First-principles data

* a free-standing (110) film of 6 cation layers cut from tetragonal (P42/nmc) HfO2, indexed on a 3.6 × 3.6 × 5.2 Å cell, with 1 × (O replaced by NH) on each face per 26 Å² cell: r2SCAN+rVV10 (remark: not checked against measurements; the film left that phase as it relaxed, and what it became depends on the search) mean bond length in cation layer 1 (counted from the surface, mean of both faces) 2.075 Å, mean bond length in cation layer 2 (counted from the surface, mean of both faces) 2.124 Å, mean bond length in cation layer 3 (counted from the surface, mean of both faces) 2.134 Å
* free-standing (010) slab of polar orthorhombic (Pca21) ZrO₂ with 6 cation layers, P ∥ c, 1 × (O → 2 F) per face, 27 Å² cell: r2SCAN+rVV10 (remark: not checked against measurements) mean bond length in cation layer 1 (counted from the surface, mean of both faces) 2.087 Å, mean bond length in cation layer 2 (counted from the surface, mean of both faces) 2.147 Å, mean bond length in cation layer 3 (counted from the surface, mean of both faces) 2.151 Å
* a free-standing (001) film of 3 cation layers cut from polar orthorhombic (Pca21) Hf0.5Zr0.5O2, polar axis c, Hf and Zr in alternate planes, with 2 H2O taken up on each face and 1 × (H⁺ taken off on the positive face and H⁺ added on the negative face) per 26 Å² cell: r2SCAN+rVV10 (remark: not checked against measurements) mean bond length in cation layer 1 (counted from the polarization's positive face) 2.138 Å, mean bond length in cation layer 2 (counted from the polarization's positive face) 2.141 Å, mean bond length in cation layer 3 (counted from the polarization's positive face) 2.137 Å